| Crystal | System | Method | Shortest Ni–Al bond length between adsorbate and surface [Å] | Largest Ni-C bond length inside the adsorbate [Å] | Length of the longest C-C bond within the adsorbed species [Å] |
|---|---|---|---|---|---|
| NiCp adsorbed on Al/Ni-terminated NiAl(110) precovered with 12.8 Al per nm² | simulation cell of 0.94 nm² in the surface plane | rev-vdW-DF2 | 2.40 | 2.14 | 1.43 |